DFT results

r²SCAN+rVV10 run on H–Si(110) (one Si–H bond per surface Si), band of the Si-H stretch of SiH bonded to three Si (the lower in wavenumber of 2 such; one mode per cell) at the reacting site after the step Si-H* + SiMe3(NMe2) → Si-SiMe3* + HNMe2, lateral cell size 1.3 nm² (remark: the product may have lower forms) finished: harmonic vibrational frequency = 2172 1/cm, anharmonic wavenumber estimated from a Morse potential = 2094 1/cm, harmonic wavenumber after deuteration (H → D) = 1561 1/cm